compound; symmetry; system; theory; remark; result
Ru(0001), with a quarter layer of O in hcp hollows (2×2); -; "surface Ru atom (bonded to 9 Ru, and to I of the adsorbate; 1.2 Å below the adsorbate-free surface's top heavy atom; one of 3 alike) beside reacted SiH2I2 (split into HISi (on O and Ru), H (on Ru) and I (on Ru)), coverage 0.99 per nm²"; RPBE ΔSCF on r²SCAN+rVV10 geometries; "its lab check passed, but had no case like this; other products may be lower"; "core-level Ru 3d5/2 binding energy (from the Fermi level, calibrated to one measured line) 279.69 eV; core-level Ru 3d5/2 binding-energy shift (relative to the substrate's own line) -0.31 eV"
trigonal Ni2Al3; P-3m1, No. 164; oxygen in an interstitial position (O_i); DFT-r2SCAN; another form has nearly the same energy; "relaxation volume (180-site supercell) 6.3 Å³; distance from the defect atom to the nearest Al atom 1.84 Å; Bader charge of the O defect atom -1.76 e"
tetragonal Ti2Rh; I4/mmm, No. 139; (001) top surface, current in that plane and perpendicular to [100], single crystal with fully diffuse surfaces; r²SCAN + a Boltzmann size-effect model; "not checked against measurements; its bulk resistivity comes from a calculation that missed its lab check"; "thin-film resistivity at 295 K (5 nm thick) 17.8 μΩ cm; thin-film resistivity at 295 K (10 nm thick) 13.3 μΩ cm; thin-film resistivity at 295 K (20 nm thick) 10.7 μΩ cm"
short-circuited Ir(001)/PbTiO3(001)/Ir(001) capacitor with a tetragonal P4mm film; -; 17 cation planes thick, ending in PbO, fcc Ir strained to fit the film, abrupt single-domain model, at the interface that the polarization points away from; r²SCAN+rVV10; not checked against measurements; "distance from the film's outermost cations to the electrode's first plane 2.63 Å; buckling of the electrode's first plane 0.20 Å; Bader charge of the nearer half of the electrode 1.42 e/nm²; mean Bader charge of the film's outermost O -1.07 e; greatest height of the film's O beyond its outermost cations 0.57 Å"
gas-phase reaction BiH2(NHtBu) → BiH + tBuNH2; -; -; transition-state theory on r²SCAN-D4//PBE0-D3(BJ); "not checked against measurements; the products need a change of spin"; "log10 of the high-pressure rate constant in s⁻¹ (200 °C) -1.4; log10 of the high-pressure rate constant in s⁻¹ (300 °C) 1.2; log10 of the high-pressure rate constant in s⁻¹ (400 °C) 3.0"
short-circuited metal-insulator-metal stack (metal: Ir(110), insulator: wurtzite AlN(0001)); -; 8 cation planes thick, fcc Ir strained to fit the film, abrupt single-domain model, planes counted from the interface that the polarization points away from; r²SCAN+rVV10; not checked against measurements; "mean cation Bader charge in cation plane 7 2.40 e; mean cation Bader charge in cation plane 8 2.33 e"
cubic copper (Cu); Fm-3m, No. 225; argon in an interstitial position (Ar_i), Ar takes a site of Cu and pushes that atom out, under 1 bar of Ar, if no compound forms; r²SCAN+rVV10 on rescaled r²SCAN geometries; "not checked against measurements; the small cell strains the interstitial, raising its energy"; "log10 of the solubility in Ar atoms per host atom (100 °C) -132.2; log10 of the solubility in Ar atoms per host atom (400 °C) -75.7; log10 of the solubility in Ar atoms per host atom (800 °C) -49.4"
hydroxylated (0001) surface of α-Al2O3 (15.3 bridging OH per nm²) after OH-to-Cl exchange of 0.7 per nm²; -; 1.37 nm² cell; r²SCAN+rVV10; from a provisional projection; "mean Cl-Al ICOHP (added Cl bonded to 1 Al) -4.13 eV; mean Cl-Al bond order ICOBI (added Cl bonded to 1 Al) 0.46"
amorphous phase of In-Ga-Zn-O with 1:1:2 cation stoichiometry; -; "O vacancy (charge +1; the missing O was bonded to 2 In and 2 Zn; nearest metals Zn at 1.7 Å, In at 2.3 Å, In at 2.8 Å, Zn at 3.1 Å and Ga at 3.1 Å)"; DFT-r2SCAN; "not checked against measurements; a learned potential made the glass; it may ionize in a larger cell; this form is never the stable one in HSE06"; "standard deviation of the whole ESR pattern from In, Ga and H hyperfine splittings 255.2 mT; standard deviation of the whole ESR pattern from In, Ga and H hyperfine splittings (without the nucleus that adds most) 26.4 mT; participation ratio of the spin (as a share of a cell of about 160 atoms) 0.078"
amorphous In-Ga-Zn oxide (In:Ga:Zn = 1:1:4); -; "Zn atom (neighbours O at 1.93, 1.93 and 2.03 Å; H at 1.66 Å; nearest metal Zn at 2.92 Å; 1.66 Å from the defect) at an O vacancy holding two H (charge 0; as two H on metals; the missing O was bonded to 4 Zn; nearest metals Zn at 1.9 Å, Zn at 2.0 Å, Zn at 2.1 Å, Zn at 2.1 Å and Zn at 3.7 Å)"; LAK on r²SCAN geometries; "such values missed their lab check; a learned potential made the glass; includes a lasting rearrangement of the glass; the sign means little, as η is near 1"; "quadrupole coupling C_Q of ⁶⁷Zn 9.6 MHz; field-gradient asymmetry η 0.99"
amorphous SiO2 with 4.1 OH per nm²; -; "reaction O-H* + Ru(tmm)(CO)3 → O-Ru(CO)3(tmm·H)* (Ru(tmm)(CO)3 = tricarbonyl(trimethylenemethane)ruthenium) at a full inhibitor layer of trimethoxy(propyl)silane (bound by Si(nPr)(OMe)3 + H* → SiC5H13O2* + CH4O; 2.8 per nm²), less one molecule per cell,, 1.45 nm² cell, gas at 10 Pa"; transition-state theory on r²SCAN+rVV10; "not checked against measurements; an unconfirmed saddle; one patch of a glass that a learned potential made; the product can fall back, so it assumes a further step that takes 1 s; the slab has a lower form; with estimated vibrations"; "log10 of the net rate per site in s⁻¹, ignoring competing reactions (150 °C) -11.2; log10 of the net rate per site in s⁻¹, ignoring competing reactions (250 °C) -11.8; log10 of the net rate per site in s⁻¹, ignoring competing reactions (350 °C) -12.2"
Ga-site-doped GaAs (F-43m) with 3.4×10²⁰ Be atoms per cm³ (1.56% of that sublattice); -; periodic array of neutral dopants, at the undoped r2SCAN lattice; DFT-r2SCAN; not checked against measurements; change from spin-orbit coupling in the Fermi level's depth in the band (undoped host with as many holes in rigid bands) 0.086 eV
wz-AlN:Mg,Ta with 25% Mg and 12.5% Ta as percentages of all cation sites; -; (0001) film at -3% biaxial strain, one quasi-random Al30Mg12Ta6N48 cell; HSE06 on r²SCAN+rVV10 geometries; this method missed its lab check; theoretical band gap (counting any defect levels) 2.55 eV
monolayer puckered SnSe (free-standing) containing Sn_Se; -; -; r²SCAN+rVV10; "one charge is never the lowest in HSE06 (negative U); an unsure charge correction; such values missed their lab check"; "transition level above valence band (+2/+1) 0.06 eV; transition level below conduction band (+2/+1) 1.32 eV; transition level relative to the vacuum level (+2/+1) -4.59 eV"
Si0.5Ge0.5(100)-(2×1), with one H on each dimer atom; -; reaction Si-H* + Ru(tmm)(CO)3 → Si-Ru(CO)3(tmm·H)* (Ru(tmm)(CO)3 = tricarbonyl(trimethylenemethane)ruthenium), 1.22 nm² cell, gas at 10 Pa; transition-state theory on rev-vdW-DF2//r²SCAN+rVV10; "this method missed its lab check on sticking probabilities; from a constrained structure, not a true saddle; one random arrangement of the alloy; with estimated vibrations"; "log10 of the net rate per site in s⁻¹, ignoring competing reactions (150 °C) -17.3; log10 of the net rate per site in s⁻¹, ignoring competing reactions (250 °C) -14.1; log10 of the net rate per site in s⁻¹, ignoring competing reactions (350 °C) -12.0; log10 of the net rate per site in s⁻¹, ignoring competing reactions (450 °C) -10.5"
one V atom on free-standing pristine monolayer 1H-TaS2; -; -; rev-vdW-DF2; the same calculation in r2SCAN+rVV10 missed its lab check; "binding energy (at its deepest site, against the free atom, positive if bound) 5.47 eV; energy relative to the free atom (at the transition state for passing through) -2.56 eV; energy relative to bulk V (at its deepest site) 0.10 eV; energy relative to bulk V (at the transition state for passing through) 3.01 eV"
MgCl2(10-14); -; reaction Mg(acnac)* + Cl* → Mg vacancy + MgCl(acnac)(g) (acnac = 4-iminopent-2-en-2-olate) at a top Mg atom (originally bonded to 5 Cl), 1.56 nm² cell; ωB97M-V//r²SCAN+rVV10; not checked against measurements; desorption energy of the etch product 2.95 eV
water-induced Ge–Ge bond scission in the GeH2F-GeH3 cluster model of germanium in aqueous solution; -; 3 further explicit waters, in pure water, associative path; ωB97M-V/C-PCM//B3LYP-D4; "this method missed its lab check; in ωB97M-V/SMD it lies below a neighboring minimum, so is no barrier from that side"; "Gibbs energy of the first transition state relative to the separated reactants (Ge-O forms and 2 H transfers, 25 °C) 90.3 kJ/mol; Gibbs energy of the third transition state relative to the separated reactants (H transfer, 25 °C) 141.2 kJ/mol"
dmap adsorbed on Ni(111); -; dmap: 1-dimethylamino-2-propoxide; RPBE//rev-vdW-DF2; the same calculation in rev-vdW-DF2 missed its lab check; formation energy (against CH4(g), H2O(g), NH3(g) and H2(g)) 5.98 eV
amorphous phase of In-Ga-Zn-O with 2:2:1 cation stoichiometry; -; O atom (bonded to 2 In and 1 Ga at 1.91 to 2.10 Å), defect-free, quenched sample 7; DFT-r2SCAN; "such values missed their lab check; a learned potential made the glass"; "quadrupole coupling C_Q of ¹⁷O 5.05 MHz; field-gradient asymmetry η 0.69"
cubic cobalt monosilicide (CoSi); P213, No. 198; boron substitutional on silicon (BSi); RPBE; not checked against measurements; "formation energy relative to that of B's most stable site (extreme Co-rich limit, where a native defect costs no energy) 0.00 eV; formation energy relative to that of B's most stable site (extreme Si-rich limit, where a native defect costs no energy) 0.00 eV; formation energy relative to that of B's most stable site (chemical potentials midway between their two extremes) 0.00 eV"
gas-phase dissociation BCl2(NMe3) → BCl2 + NMe3; -; -; ωB97M-V//ωB97X-D3(BJ); not checked against measurements; bond dissociation energy at 0 K 1.43 eV
MeOH adsorbed on bare rutile TiO2(110); -; coverage 0.87 per nm², intact; rev-vdW-DF2//r²SCAN+rVV10; depends on the slab's thickness; adsorption energy (negative if bound) -1.21 eV
orthorhombic titanium disilicide (TiSi2); Fddd, No. 70; tin substitutional on silicon (SnSi), rich limits set by the pure elements or spontaneous vacancies, ignoring other compounds; optB86b-vdW on r²SCAN geometries; not checked against measurements; "solution energy (Ti-rich, Sn from bulk Sn) 0.47 eV; solution energy (Si-rich, Sn from bulk Sn) 1.30 eV"
tetragonal (P42/nmc) ZrO2 with Tm on 18.8% of the cation sites and compensating vacancies on 4.69% of the O sites; -; stress-free, one quasi-random Zr26Tm6O61 cell; DFT-HSE06; "not checked against measurements; the tetragonal cell is distorted, and is tetragonal only on average; nearer to cubic than to tetragonal; 4f levels left out"; theoretical band gap (counting any defect levels) 5.44 eV
substrate-free Hf0.5Zr0.5O2 film with a thickness of 2 cation layers, cut parallel to the (111) plane of the polar Pca21 crystal; -; polar axis c, Hf and Zr in alternate planes, with 4 × (O replaced by 2 F) on each face per 45 Å² cell; r²SCAN+rVV10; "not checked against measurements; includes the effect of the field from its faces' net charge; it may have no barrier to the lower form; only metastable"; "excess energy per surface area (mean of both faces, relative to the crystal and free HF and H2O at 0 K) -0.785 J/m²; energy relative to the bulk monoclinic (P21/c) phase and free HF and H2O at 0 K -517.0 meV per cation; energy change from the bare film (per O replaced by 2 F, taking up HF and giving off H2O, negative if favorable) -1.639 eV; energy above the lowest structure found for this film 212 meV per cation"
Si(100)-(2×1) with two H per dimer, one on each dimer atom; -; dimethylbis(methylcyclopentadienyl)hafnium adsorbed, 1.18 nm² cell; optB88-vdW//r²SCAN+rVV10; "not checked against measurements; crowded by its periodic images"; molecular adsorption energy (negative if bound) -0.80 eV
amorphous phase of In-Ga-Zn-O with 2:1:1 cation stoichiometry; -; "In atom (neighbours O at 2.05, 2.12, 2.19 and 2.24 Å; H at 1.89 and 1.94 Å; nearest metal Zn at 2.96 Å; 1.83 Å from the defect) at an O vacancy holding two H (charge +1; as two H on metals; the missing O was bonded to 1 In, 1 Ga and 2 Zn; nearest metals In at 1.8 Å, Zn at 2.2 Å, Zn at 2.2 Å, Ga at 2.3 Å and Zn at 3.5 Å)"; LAK on r²SCAN geometries; "a learned potential made the glass; the structure isn't a minimum in HSE06; this form is never the stable one in HSE06"; "net s spin on the atom (in its PAW sphere) -0.013 electrons; net p spin on the atom (in its PAW sphere) -0.009 electrons; net d spin on the atom (in its PAW sphere) 0.023 electrons"
K; Fm-3m; r2SCAN structure; HSE06 + Boltzmann transport with a constant mean free path; not checked against measurements; "transverse orbital magnetoresistance Δρ/ρ (averaged over three axes, with field times mean free path at 100 T nm) 0.00 %; transverse orbital magnetoresistance Δρ/ρ (averaged over three axes, with field times mean free path at 1000 T nm) 0.001 %; longitudinal orbital magnetoresistance Δρ/ρ (averaged over three axes, with field times mean free path at 100 T nm) 0.00 %; longitudinal orbital magnetoresistance Δρ/ρ (averaged over three axes, with field times mean free path at 1000 T nm) 0.001 %"
gas-phase reaction Mn(iPr-fmd)2 → Mn(iPr-fmd) + iPr-fmd; -; iPr-fmd: N,N'-diisopropylformamidinato; a collision-limit estimate on ωB97M(2)//PBE0-D3(BJ); not checked against measurements; "log10 of an upper bound on the high-pressure rate constant in s⁻¹ (200 °C) -22.8; log10 of an upper bound on the high-pressure rate constant in s⁻¹ (300 °C) -15.1; log10 of an upper bound on the high-pressure rate constant in s⁻¹ (400 °C) -9.7"
Re2Al; I4/mmm; Al on Re's site; r²SCAN + dilute-defect thermodynamics; not checked against measurements; effective formation energy at low temperature (stoichiometric crystal) 1.37 eV
PF adsorbed on the Rh (111) facet; -; -; rev-vdW-DF2; this method missed its lab check; formation energy (against HF(g), PH3(g) and H2(g)) -2.66 eV